the loss of one H atom from adsorbed H$_2$O to the Ru(0001) surface, leaving OH* and H*, at an oxygen precoverage of 11.8 atoms per nm² (lateral cell area: 1.02 nm²) was studied in harmonic transition-state theory on r²SCAN+rVV10//rev-vdW-DF2 (remark: the same calculation in rev-vdW-DF2 missed its lab check on clean surfaces' barriers; the layer rearranges into a higher form than its reference, and a lower one may exist), where its log10 of the forward rate constant in s⁻¹ (200 °C) equals 2.0, its log10 of the forward rate constant in s⁻¹ (300 °C) equals 3.9 and its log10 of the forward rate constant in s⁻¹ (400 °C) equals 5.3.

Within harmonic transition-state theory on optB88-vdW//rev-vdW-DF2, cyclo[C(CH$_3$)CH$_2$CH$_2$CHCHCH]* → cyclo[C(CH$_3$)CH$_2$CHCHCHCH]* + H* on Mo(110) (remark: the same calculation in rev-vdW-DF2 missed its lab check on barriers) is found to have a log10 of the forward rate constant in s⁻¹ (200 °C) of 11.5, a log10 of the forward rate constant in s⁻¹ (300 °C) of 11.9, a log10 of the forward rate constant in s⁻¹ (400 °C) of 12.1, a log10 of the backward rate constant in s⁻¹ (300 °C, per site at unit coverages) of 5.8 and a log10 of the reaction probability per collision from the gas (300 °C) of 0.0.

Within harmonic transition-state theory on rev-vdW-DF2, the reaction Ir(Cp)* + H* → Ir* + CpH* on Ir(111) (remark: this method missed its lab check on barriers; the saddle is only one stage's, and another may be higher; DFT didn't follow the whole path) is found to have a log10 of the forward rate constant in s⁻¹ (200 °C, per site at unit coverages) of -14.8, a log10 of the forward rate constant in s⁻¹ (300 °C, per site at unit coverages) of -10.2, a log10 of the forward rate constant in s⁻¹ (400 °C, per site at unit coverages) of -6.9 and a log10 of the backward rate constant in s⁻¹ (300 °C, per site at unit coverages) of 0.8.

the elementary step CH$_3$CHCHC* + * → CH$_2$CHCHC* + H* on Rh(211) was studied in harmonic transition-state theory on optB88-vdW//rev-vdW-DF2 (remark: the same calculation in rev-vdW-DF2 missed its lab check on barriers), where its log10 of the forward rate constant in s⁻¹ (200 °C) equals 9.4, its log10 of the forward rate constant in s⁻¹ (300 °C) equals 9.9, its log10 of the forward rate constant in s⁻¹ (400 °C) equals 10.3 and its log10 of the backward rate constant in s⁻¹ (300 °C, per site at unit coverages) equals 6.2.

CH$_2$NH$_2$(ads) → CHNH$_2$(ads) + H(ads) on Si-terminated NbSi$_2$(10$\bar{1}$2) was studied in harmonic transition-state theory on rev-vdW-DF2 (remark: this method missed its lab check on barriers; the surface itself rearranges), where its log10 of the forward rate constant in s⁻¹ (200 °C) equals 2.8, its log10 of the forward rate constant in s⁻¹ (300 °C) equals 4.6, its log10 of the forward rate constant in s⁻¹ (400 °C) equals 5.9 and its log10 of the backward rate constant in s⁻¹ (300 °C, per site at unit coverages) equals 5.5.